C in place of one Co atom in the top plane of the ferromagnetic Co(0001) surface, C relaxes off the site; BEEF-vdW on rescaled rev-vdW-DF2 geometries (remark: the same calculation in rev-vdW-DF2 missed its lab check on pure metals); substitution energy E_sub with μ_C = E(CH4) − 2 E(H2) in the gas phase and μ_Co from FM bulk Co: 3.01 eV; segregation energy E_seg with respect to the same type of site at a depth of 4.0 Å (negative if this site is favoured): -0.71 eV
one B-for-Si substitution 4.2 Å deep in TaSi2(10-12) with Si termination; r²SCAN+rVV10 on rescaled rev-vdW-DF2 geometries (remark: the same calculation in rev-vdW-DF2 missed its lab check on pure metals); substitutional impurity formation energy (μ_B set by gaseous BH3 minus 3/2 H2, μ_Si by bulk solid Si): 0.55 eV
Cu(110) with one Cu atom 2.5 Å below the surface replaced by Mn; RPBE on rescaled rev-vdW-DF2 geometries (remark: the same calculation in rev-vdW-DF2 missed its lab check on pure metals); energy of substituting a free manganese atom for copper, with the removed atom going to solid copper: -3.01 eV; segregation energy E_seg with respect to the same type of site at a depth of 3.7 Å (negative if this site is favoured): -0.10 eV
one germanium atom incorporated on the silicon sublattice in the outermost plane of the silicon-terminated (111) face of NiSi2; BEEF-vdW on rescaled rev-vdW-DF2 geometries (remark: the same calculation in rev-vdW-DF2 missed its lab check on pure metals); Ge_Si defect formation energy with chemical potentials from solid Ge and solid Si: -0.19 eV; segregation energy E_seg with respect to the same type of site at a depth of 4.6 Å (negative if this site is favoured): -0.65 eV
substitutional Hf at the Mo site 2.4 Å below the Si-terminated Mo3Si(110) surface; RPBE on rescaled rev-vdW-DF2 geometries (remark: the same calculation in rev-vdW-DF2 missed its lab check on pure metals); Hf_Mo defect formation energy with chemical potentials from solid Hf and solid Mo: 0.17 eV; segregation energy E_seg with respect to the same type of site at a depth of 4.1 Å (negative if this site is favoured): 0.21 eV
one ruthenium atom incorporated on the aluminum sublattice in the outermost plane of the aluminum-terminated (110) face of Al3Ti; rev-vdW-DF2 (remark: this method missed its lab check on pure metals); Ru_Al defect formation energy with chemical potentials from solid Ru and solid Al: 0.77 eV; segregation energy E_seg with respect to the same type of site at a depth of 5.4 Å (negative if this site is favoured): 0.42 eV
Ir on Ru's site in amorphous Ru72B28, mean over sites; PBEsol on r²SCAN geometries (remark: not checked against measurements; a learned potential made the glass); substitutional energy with respect to bulk iridium and bulk ruthenium: -0.09 eV
Pd(111) with one Pd atom 4.5 Å below the surface replaced by Ge; rev-vdW-DF2 (remark: this method missed its lab check on pure metals); Ge_Pd defect formation energy with chemical potentials from solid Ge and solid Pd: -1.67 eV
Co/Si-terminated CoSi2(110) with one Co atom 1.9 Å below the surface replaced by Cu; rev-vdW-DF2 (remark: this method missed its lab check on pure metals); E_sub (Cu from Cu(s), Co to FM Co(s)): 1.32 eV; segregation energy E_seg with respect to the same type of site at a depth of 3.8 Å (negative if this site is favoured): -0.10 eV
Ni/Si-terminated NiSi(111) with one Ni atom 4.0 Å below the surface replaced by Ti, axis convention b < a < c; rev-vdW-DF2 (remark: this method missed its lab check on pure metals); E_sub (Ti from Ti(s), Ni to FM Ni(s)): 1.12 eV
N in place of one Si atom 1.5 Å below the Si-terminated IrSi(011) surface, axes b < a < c, N relaxes off the site; BEEF-vdW on rescaled rev-vdW-DF2 geometries (remark: the same calculation in rev-vdW-DF2 missed its lab check on pure metals); substitutional impurity formation energy (μ_N set by gaseous NH3 minus 3/2 H2, μ_Si by bulk solid Si): 4.36 eV; segregation energy E_seg with respect to the same type of site at a depth of 4.5 Å (negative if this site is favoured): -0.84 eV
Ru(10-10) with one Ru atom 3.0 Å below the surface replaced by Sb; BEEF-vdW on rescaled rev-vdW-DF2 geometries (remark: the same calculation in rev-vdW-DF2 missed its lab check on pure metals); substitutional impurity formation energy (μ_Sb set by gaseous SbH3 minus 3/2 H2, μ_Ru by bulk solid Ru): -0.32 eV; segregation energy E_seg with respect to the same type of site at a depth of 4.6 Å (negative if this site is favoured): 0.17 eV
one Br-for-Al substitution 5.3 Å deep in Al3Ta(110) with Al termination; RPBE on rescaled rev-vdW-DF2 geometries (remark: the same calculation in rev-vdW-DF2 missed its lab check on pure metals); substitution energy of Br for Al (Br referenced to gas-phase HBr minus ½ H2, Al to solid Al): 4.29 eV
N in place of one Si atom 0.5 Å below the Si/Ti-terminated C54-TiSi2(131) surface, axes a < b < c; BEEF-vdW on rescaled rev-vdW-DF2 geometries (remark: the same calculation in rev-vdW-DF2 missed its lab check on pure metals; metastable, as a structure with a displaced host atom lies lower); substitutional impurity formation energy (μ_N set by gaseous NH3 minus 3/2 H2, μ_Si by bulk solid Si): 1.16 eV; segregation energy E_seg with respect to the same type of site at a depth of 4.6 Å (negative if this site is favoured): -1.66 eV
Rh(110) with one Rh atom 5.2 Å below the surface replaced by B, off-site relaxation of B; r²SCAN+rVV10 on rescaled rev-vdW-DF2 geometries (remark: the same calculation in rev-vdW-DF2 missed its lab check on pure metals); substitutional impurity formation energy (μ_B set by gaseous BH3 minus 3/2 H2, μ_Rh by bulk solid Rh): -0.08 eV
Cu on Ti's site in amorphous Ti42Si8N50, mean over sites; RPBE on r²SCAN geometries (remark: not checked against measurements; a learned potential made the glass); substitutional energy with respect to bulk copper and bulk titanium: 2.53 eV
Mo(111) with one Mo atom 0.7 Å below the surface replaced by Br, off-site relaxation of Br; r²SCAN+rVV10 on rescaled rev-vdW-DF2 geometries (remark: the same calculation in rev-vdW-DF2 missed its lab check on pure metals); substitution energy of Br for Mo (Br referenced to gas-phase HBr minus ½ H2, Mo to solid Mo): -1.24 eV; segregation energy E_seg with respect to the same type of site at a depth of 5.2 Å (negative if this site is favoured): -5.53 eV
(110) face of tantalum with one gallium atom incorporated substitutionally in its first atomic layer; rev-vdW-DF2 (remark: this method missed its lab check on pure metals); substitutional impurity formation energy (μ_Ga set by gaseous GaH3 minus 3/2 H2, μ_Ta by bulk solid Ta): -2.43 eV; segregation energy E_seg with respect to the same type of site at a depth of 4.6 Å (negative if this site is favoured): -0.69 eV
F in place of one Ni atom 4.2 Å below the Al/Ni-terminated NiAl(110) surface; r²SCAN+rVV10 on rescaled rev-vdW-DF2 geometries (remark: the same calculation in rev-vdW-DF2 missed its lab check on pure metals); formation energy of substitutional F on the Ni site, with μ_F from gas-phase HF − ½ H2 and μ_Ni from ferromagnetic bulk Ni: 1.84 eV
Co/Si-terminated CoSi(100) with one Co atom 4.3 Å below the surface replaced by Si; RPBE on rescaled rev-vdW-DF2 geometries (remark: the same calculation in rev-vdW-DF2 missed its lab check on pure metals; the clean slab may be magnetic); E_sub (Si from Si(s), Co to FM Co(s)): 2.48 eV
Al in place of one Cu atom 1.0 Å below the Al-terminated θ-CuAl2(001) surface; BEEF-vdW on rescaled rev-vdW-DF2 geometries (remark: the same calculation in rev-vdW-DF2 missed its lab check on pure metals; run without spin, though it may be magnetic); Al_Cu defect formation energy with chemical potentials from solid Al and solid Cu: 0.65 eV; segregation energy E_seg with respect to the same type of site at a depth of 3.5 Å (negative if this site is favoured): -0.16 eV
N in place of one Si atom 0.4 Å below the Si-terminated NbSi2(10-12) surface, N relaxes off the site; BEEF-vdW on rescaled rev-vdW-DF2 geometries (remark: the same calculation in rev-vdW-DF2 missed its lab check on pure metals); substitutional impurity formation energy (μ_N set by gaseous NH3 minus 3/2 H2, μ_Si by bulk solid Si): 1.09 eV; segregation energy E_seg with respect to the same type of site at a depth of 4.1 Å (negative if this site is favoured): -2.19 eV
Ir_W substitutional defect in amorphous WN, site-averaged; PBEsol on r²SCAN geometries (remark: not checked against measurements; a learned potential made the glass); substitutional energy with respect to bulk iridium and bulk tungsten: 1.78 eV
In in place of one Si atom in the top plane of the Si-terminated PtSi(011) surface, axes b < a < c; r²SCAN+rVV10 on rescaled rev-vdW-DF2 geometries (remark: the same calculation in rev-vdW-DF2 missed its lab check on pure metals); substitutional impurity formation energy (μ_In set by gaseous InH3 minus 3/2 H2, μ_Si by bulk solid Si): -2.43 eV; segregation energy E_seg with respect to the same type of site at a depth of 5.1 Å (negative if this site is favoured): -0.92 eV
Al/Sc-terminated Al3Sc(111) with one Al atom 4.9 Å below the surface replaced by C, off-site relaxation of C; BEEF-vdW on rescaled rev-vdW-DF2 geometries (remark: the same calculation in rev-vdW-DF2 missed its lab check on pure metals); reaction energy for C substitution on the Al site, consuming CH4(g) and producing 2 H2(g) and Al(s): 3.50 eV
W(100) with one W atom 1.5 Å below the surface replaced by Mg; RPBE on rescaled rev-vdW-DF2 geometries (remark: the same calculation in rev-vdW-DF2 missed its lab check on pure metals); Mg_W defect formation energy with chemical potentials from solid Mg and solid W: 1.48 eV; segregation energy E_seg with respect to the same type of site at a depth of 4.6 Å (negative if this site is favoured): -0.18 eV
Pt on Ta's site in amorphous Ta50Si20N30, mean over sites; RPBE on r²SCAN geometries (remark: not checked against measurements; a learned potential made the glass); substitutional energy with respect to bulk platinum and bulk tantalum: 0.83 eV
Ir_Ti substitutional defect in amorphous Ru50Ti50, site-averaged; PBEsol on r²SCAN geometries (remark: not checked against measurements; a learned potential made the glass; only 1 site gave a value); substitutional energy with respect to bulk iridium and bulk titanium: 0.27 eV
substitutional Br (Si site, 4.2 Å deep) in Si-terminated RhSi(011) (MnP prototype), axis convention b < a < c; r²SCAN+rVV10 on rescaled rev-vdW-DF2 geometries (remark: the same calculation in rev-vdW-DF2 missed its lab check on pure metals; a whole plane shifted sideways, so it may depend on the slab's size); substitution energy of Br for Si (Br referenced to gas-phase HBr minus ½ H2, Si to solid Si): 3.44 eV
arsenic incorporated substitutionally at one site in the highest atomic plane of the stepped iridium (211) surface; r²SCAN+rVV10 on rescaled rev-vdW-DF2 geometries (remark: the same calculation in rev-vdW-DF2 missed its lab check on pure metals); substitutional impurity formation energy (μ_As set by gaseous AsH3 minus 3/2 H2, μ_Ir by bulk solid Ir): -2.57 eV; segregation energy E_seg with respect to the same type of site at a depth of 4.6 Å (negative if this site is favoured): -3.58 eV
substitutional Ga on the Si site 3.1 Å below the Ni-terminated δ-Ni2Si(100) surface, axis convention b < a < c; BEEF-vdW on rescaled rev-vdW-DF2 geometries (remark: the same calculation in rev-vdW-DF2 missed its lab check on pure metals; the clean slab may be magnetic); substitutional impurity formation energy (μ_Ga set by gaseous GaH3 minus 3/2 H2, μ_Si by bulk solid Si): -0.72 eV
Si_Ti substitutional defect in amorphous Ti42C17N41, site-averaged; r2SCAN meta-GGA (remark: not checked against measurements; a learned potential made the glass); substitutional energy with respect to bulk silicon and bulk titanium: 2.46 eV